DFT results

Ba2Cu2BiS5 (space group C2/m) by r2SCAN => E_f -1.22 eV atom⁻¹
La3YO6 (space group P-6m2) by HSE06 => calculated largest energy gap near the Fermi level 2.874 eV, calculated energy gap between occupied and unoccupied states 2.874 eV
Yb4Rh7Ge6 (space group Im-3m), copper dopant on a rhodium site (4-fold site), site fraction 1/14 by PBEsol (remark: doubtful) => a 8.250 Å, average distance from the impurity site to the 4 nearest atoms 2.553 Å
Sr3Nb2O8 (space group R-3m) by PBEsol => optical absorption threshold at 10 per micron 5.097 eV, R at 589 nm 12.82 %, real part of the complex refractive index at 589 nm 2.115, 589 nm extinction coefficient 0.000, real part of the complex refractive index at 193 nm 2.388, 193 nm extinction coefficient 0.914
Ti3Ni2Si3 (space group Cmcm), neutral Ni vacancy, 48-atom cell, from the pure elements by PBEsol => ΔEf 1.87 eV
Sb2AsS2 (space group C2/m), manganese dopant on an antimony site (3-fold site), site fraction 1/12 by LDA (remark: doubtful: it includes the strain energy of another functional's geometry) => substitution energy 1.47 eV
In5P4Sb, thin (010)-oriented layer, roughly 11 Å in thickness, a {110} face of the cubic parent, outermost phosphorus substituted with nitrogen by r2SCAN => work function φ 4.37 eV
Pb3Sn3S4TeSe (space group Cm) by PBEsol => density ρ 6.916 g cm⁻³, average nearest-neighbor distance ⟨dNN⟩ 2.921 Å, a 41.82 Å, cell length b 4.207 Å, unit-cell edge length c 7.272 Å, β (conventional cell) 99.87 °